* substitutional Mo at the Si site 0.7 Å below the Si/Ti-terminated TiSi(210) surface, axes b < c < a: r2SCAN+rVV10 on rescaled rev-vdW-DF2 geometries (remark: the same calculation in rev-vdW-DF2 missed its lab check on pure metals) substitution energy E_sub (Mo on the Si site, elemental solid reference states) 2.76 eV, E_seg (vs. equivalent site 5.0 Å deep, negative when this site is preferred) -0.24 eV
* CoAl(110) slab with one Rh atom substituted at the Co site 0.2 Å below its Al/Co-terminated surface: BEEF-vdW on rescaled rev-vdW-DF2 geometries (remark: the same calculation in rev-vdW-DF2 missed its lab check on pure metals) Rh-on-Co substitutional formation energy E_form with chemical potentials from the elemental solids (Co ferromagnetic) -1.17 eV, E_seg (vs. equivalent site 4.1 Å deep, negative when this site is preferred) -0.39 eV
* substitutional Nb impurity at a lattice site 2.2 Å beneath the (111) surface of Rh: r2SCAN+rVV10 on rescaled rev-vdW-DF2 geometries (remark: the same calculation in rev-vdW-DF2 missed its lab check on pure metals; the slab may have a lower magnetic state) substitution energy E_sub (Nb on the Rh site, elemental solid reference states) -2.59 eV, E_seg (vs. equivalent site 4.3 Å deep, negative when this site is preferred) -0.60 eV
* In substituted for one Mo atom 4.6 Å beneath the Mo/Si-terminated tetragonal MoSi₂(110) surface: r2SCAN+rVV10 on rescaled rev-vdW-DF2 geometries (remark: the same calculation in rev-vdW-DF2 missed its lab check on pure metals) ΔE_sub (In from InH₃(g) − 3/2 H₂(g), Mo to Mo(s)) 3.36 eV